Calculated properties

## Zn4HgO5 (I4/m)
MACE-MPA-0 (machine-learned potential) results
bulk elastic modulus: 137 GPa

## Sc<sub>6</sub>As<sub>2</sub>PSe<sub>3</sub> (C2/m)
DFT-r2SCAN results
remark: without LO-TO splitting
highest phonon wavenumber at q = 0 (without LO–TO splitting): 310 cm⁻¹

## ordered Sn<sub>0.25</sub>Ge<sub>0.125</sub>Si<sub>0.625</sub> (P3m1), -0.8% biaxial strain in the (0001) plane
DFT-PBEsol results
volume per atom: 23 A^3/atom

## SrAl<sub>2</sub>Se<sub>4</sub> (I422)
DFT-PBEsol results
minimum optical phonon frequency ω<sub>min</sub> at the Γ point (imaginary modes negative): 45.05 cm⁻¹
mean high-frequency relative permittivity: 5.839
Tr(κ<sub>L</sub>)/3 at 300 K: 2.033 W/m·K
in-plane (⊥ c) lattice thermal conductivity at 300 K: 1.213 W/m·K
c-axis κ<sub>lat</sub> at 300 K: 3.672 W/m·K
isotopically pure lattice thermal conductivity κ<sub>pure</sub> at 300 K, averaged over x, y and z: 2.064 W/m·K

## BeAg2GeSe4 (I-4)
SCAN+rVV10 results
calculated E<sub>g</sub> (direct): 0.957 eV

## Rh3Zn2Sb (P-3m1)
r2SCAN+D3(BJ)-ATM+SOC results
formation energy from the elements: -0.5 eV/atom

## L12 Fe3Ga (Pm-3m)
MACE-MPA-0 (machine-learned potential) results
formation energy from the elements: -0.1 eV/atom

## SbAs3O4F4 (P1)
r2SCAN+D3(BJ) results
mean high-frequency relative permittivity: 2.973
directionally averaged long-wavelength refractive index: 1.724

## ordered Sr<sub>0.5</sub>Ca<sub>1.5</sub>Zn (P4mm)
DFT-PBEsol results
volume per atom: 30 A^3/atom

## zinc-blende MgSe, +1.2% biaxial strain in the (111) plane
PBEsol+D3(BJ) results
elastic strain energy: 1.838 meV/atom
average in-plane stress (tensile positive): 0.983 GPa

## InGa<sub>5</sub>As<sub>3</sub>Sb<sub>3</sub> (P3m1), +0.8% biaxial strain in the (0001) plane
DFT-r2SCAN results
elastic strain energy: 1.376 meV/atom
average in-plane stress (tensile positive): 1.010 GPa

## Ti<sub>2</sub>CSb (P6<sub>3</sub>/mmc)
DFT-r2SCAN results
a: 3.241 Å
c-axis lattice parameter: 13.12 Å
ρ: 6.384 g/cm^3
avg. NN distance r<sub>NN</sub>: 2.343 Å

## ordered ZnGa<sub>0.5</sub>Al<sub>1.5</sub>O<sub>4</sub> (R-3m), +2.4% biaxial strain in the (0001) plane, other dimensions held
BLYP+U results
calculated E<sub>g</sub>: 3.7 eV

## Au2HgGeS2Te2 (C2), on the lattice of Ag2HgGeS2Te2
DFT-HSE06 results
calculated E<sub>g</sub> (direct): 1.603 eV

## Zn<sub>2</sub>MgAl<sub>2</sub> (I4/mmm)
DFT-HSE06 results
formation energy from the elements: 0.0 eV/atom

## CsLuScF<sub>7</sub> (Amm2)
DFT-PBEsol results
total (electronic + ionic) dielectric constant: 9

## YCu<sub>4</sub>Zn<sub>2</sub> (I4/mmm), +0.75% biaxial strain in the (001) plane
SevenNet-0 (machine-learned potential) results
elastic strain energy: 0.887 meV/atom
average in-plane stress (tensile positive): 1.238 GPa

## ordered Ba<sub>0.5</sub>Sr<sub>0.5</sub> (Cmmm)
SG4 results
remark: without LO-TO splitting
highest phonon wavenumber at q = 0 (without LO–TO splitting): 90 cm⁻¹

## wolframite-type NiMoO<sub>4</sub>, -1.2% uniaxial strain along [100]
PBEsol+DMFT results
remark: not the ground state
largest long-lived d-shell local moment in the paramagnetic state: 1.834 μB
largest unscreened (instantaneous) d-shell local moment: 1.885 μB

## CaAgSeI (R-3m)
DFT (LDA) results
volume per atom: 27 A^3/atom

## ZnSe
r2SCAN+D3(BJ)-ATM results
calculated E<sub>g</sub> (direct): 1.920 eV
lab value: band gap = 2.8 eV (0 K)

## ordered AlAs<sub>0.75</sub>Sb<sub>0.25</sub> (Pmm2), at 6 GPa
DFT-r2SCAN results
a: 4.003 Å
length of lattice vector b: 8.018 Å
c-axis lattice parameter: 5.653 Å
ρ: 4.159 g/cm^3
avg. NN distance r<sub>NN</sub>: 2.428 Å
smallest first-neighbour distance of antimony: 2.563 Å

## NbNiAl (F-43m)
MACE-MPA-0 (machine-learned potential) results
minimum optical phonon frequency ω<sub>min</sub> at the Γ point (imaginary modes negative): 189.8 cm⁻¹

## GeSi5C2 (Amm2), at 3 GPa
DFT-r2SCAN results
minimum optical phonon frequency ω<sub>min</sub> at the Γ point (imaginary modes negative): 86.34 cm⁻¹